Q: What does DFT-r2SCAN give for neutral Sb$_{\mathrm{In}}$ (site 4 of 5) in In5 Sb3 Sn1 Te1 (P1) (30 atoms per supercell, pure elements as reference)?
A: The ΔE$_f$ is 1.25 eV.

Task: estimate the DFT-r2SCAN result for P$_{\mathrm{Ge}}$ in ilmenite-type zinc metagermanate (R$\bar{3}$) (substitution level 1/8).
Answer: ΔE$_{sub}$ 1.60 eV